Simulation summary

At the r2SCAN+D3(BJ) level, H_i (q = 0) in ordered BaIn3.5Al0.5 (P-4m2, tetragonal) (40-atom cell, from the pure elements) shows an E_form of 0.3 eV. According to r2SCAN+rVV10, Sb_S (site 2 of 2) in 4H-zinc(II) sulfide (1 in 16) (remark: doubtful: the moment doesn't fit the electron count, so bands are partly filled on this k-mesh) has a net spin magnetisation per cell of 0.778 μB and a max. atomic spin moment m_s of 0.207 μB. According to MVS, a 2D sheet of CuTlS (P4/nmm, tetragonal) (1 layer) has a CBM depth below vacuum of 2.5 eV. At the DFT (r2SCAN) level, InZnCu14 (P4/mmm, tetragonal) shows a density of electronic states g(E) within roughly 0.4 eV on either side of the Fermi level of 0.286 states/eV per atom.